crystal, symmetry, case, functional, result
Ga2TeS, Fmmm, at 4 GPa, DFT (PBEsol), atomic volume 21 Å3/atom
rock-salt ScAs, Fm3̄m, -, r2SCAN meta-GGA, density of states within about 0.2 eV of the Fermi energy 0.107 states/eV per atom
cubic CuMg₃O₄, Pm3̄m, (001) in-plane biaxial strain of +1%, DFT-LDA, calculated bandgap 0.0 eV
trigonal Al₆P₅N, P31m, -, DFT (PBEsol), transverse acoustic velocity vT in polycrystalline form 4.441 km/s; Debye characteristic temperature from elastic data 559.4 K
trigonal PdK₂C₂, P3̄m1, -, DFT (PBEsol), atomic volume 23 Å3/atom
rhombohedral Ga₇Ir₃Gd, R3̄c, -, PBE+U, a-axis length 7.947 Å; unit-cell parameter c 21.09 Å
TiReS4, P-6m2, at 2 GPa, rev-vdW-DF2, density of states within about 0.2 eV of the Fermi energy 0.727 states/eV per atom; spin polarization near the Fermi level 17.95 %; largest local magnetic moment (spin contribution) 0.180 Bohr magnetons
monoclinic AlGaIn₄P₆, Cm, -, HSE06 hybrid DFT, calculated smallest direct gap 1.913 eV